Simulation summary

As2Se3 in C2/m, -1% uniaxial strain along [001] by DFT (LDA) → mean electron mass 0.20 electron masses [lab value: unstrained As2Se3 (phase not stated): electron mass 0.36 m_e]
Sr2HfPbO6 in P4/mmm by DFT (LDA) → mean electron mass 0.22 electron masses
Zn$_{2}$SSe in P3m1, ε$_{biax}$ = +2% in the (11$\bar{2}$0) plane by DFT-r2SCAN → mean electron mass 0.16 electron masses
GeSi3O8 in C2 by RPBE → mean electron mass 0.66 electron masses
SnSi$_{5}$ in Imm2, external pressure of 1 GPa by DFT-PBEsol (remark: doubtful: the gap is so narrow that the bands may be inverted) → mean electron mass 0.26 electron masses
WMo$_{3}$SSe$_{7}$, sheet by DFT-r2SCAN → mean electron mass 0.46 electron masses
Zr2Se3S, sheet, +3% biaxial strain in its plane by DFT-PBEsol → mean electron mass 0.45 electron masses
Mg2CdZnO4 in Pm, +1.6% biaxial strain in the (001) plane by DFT-PBE → mean electron mass 0.24 electron masses
WMoTe4 in Pmmn, -0.75% uniaxial strain along [001] by DFT-PBE (remark: doubtful) → mean electron mass 0.54 electron masses
Zn$_{5}$S$_{3}$SeTe in Imm2 by DFT-PBEsol → mean electron mass 0.13 electron masses
Na2CaH2Cl2 in P4/mmm by PBE+D3(BJ) → mean electron mass 0.62 electron masses
BaCaSn$_{2}$O$_{6}$ in Pm by DFT-PBEsol → mean electron mass 0.19 electron masses
TiSnGe2O8 in Cmmm by DFT-PBE → mean electron mass 0.79 electron masses
CaCdPF in P4/nmm by DFT-PBE → mean electron mass 0.21 electron masses
ZrSnSSe$_{3}$ in P3m1, ε$_{biax}$ = -2.4% in the (0001) plane by r²SCAN+D3(BJ) → mean electron mass 0.42 electron masses
Sr3Hf2ZrO9 in P4/mmm, +3% biaxial strain in the (001) plane by DFT-r2SCAN → mean electron mass 0.56 electron masses
Pb2STe in Pm by DFT-r2SCAN → mean electron mass 0.75 electron masses
Ga$_{2}$AlAs$_{3}$ in P6$_{3}$mc by PBE+D3(BJ) → mean electron mass 0.05 electron masses
Sn$_{3}$N$_{4}$ in I$\bar{4}$3d by DFT-PBEsol (remark: doubtful: the gap is so narrow that the bands may be inverted) → mean electron mass 0.09 electron masses
Zn$_{3}$SSe$_{2}$ in I$\bar{4}$m2 by optB88-vdW → mean electron mass 0.11 electron masses
MgCdZn$_{2}$S$_{4}$ in P3m1, [11$\bar{2}$0] axis strained uniaxially by -1.5% by PBE+D3(BJ) → mean electron mass 0.18 electron masses
Ba$_{3}$AlAs$_{3}$ in Cmce, ε$_{biax}$ = +4.5% in the (001) plane by DFT-PBEsol → mean electron mass 0.65 electron masses
WMo$_{3}$S$_{6}$Se$_{2}$ in Cm, external pressure of 4 GPa by DFT-PBE (remark: doubtful) → mean electron mass 0.53 electron masses
Na$_{2}$GaAlO$_{4}$ in P2/m, external pressure of 7.5 GPa by DFT-PBE → mean electron mass 0.35 electron masses